Computed values

We ran a mean-field microkinetic model on rev-vdW-DF2 (worse than guessing on published processes) on nickel thermal ALD on the Ni(111) surface by alternating Ni(CO)4 and CH3OH pulses (doses: 10 Pa for 2 s then 100 Pa for 10 s, with 5 s purges) (remark: this model missed its lab check; may miss an oxide, with no Hubbard U; the model has no sink for the precursor's carbon, so any that stays limits growth; unlimited, CVD-like growth from an endless supply of gas, with solid C favoured) and found that its net GPC (Ni, 100 °C) is 3.4 atoms/nm², its net GPC (Ni, 200 °C) is 2200 atoms/nm², its net GPC (Ni, 300 °C) is 100000 atoms/nm² and its net GPC (Ni, 400 °C) is 160000 atoms/nm².
We ran a mean-field microkinetic model on optB88-vdW//rev-vdW-DF2 (worse than guessing on published processes) on thermal ALD of NiSi on Ni/Si-terminated NiSi(010) (axes b < a < c) from NiCp2, then SiH3CH3 (doses: 10 Pa for 2 s then 100 Pa for 10 s, with 5 s purges) (remark: this model missed its lab check; growth from the precursor alone may be false; the model has no sink for the precursor's carbon, so any that stays limits growth; no growth of NiSi, with solid SiC favoured; that may be false, as this functional puts deposition too far uphill) and found that its net GPC (Ni, 300 °C) is 0.00 atoms/nm², its net GPC (Si, 300 °C) is 0.0071 atoms/nm², its net GPC (Ni, 400 °C) is 0.078 atoms/nm² and its net GPC (Si, 400 °C) is 0.16 atoms/nm².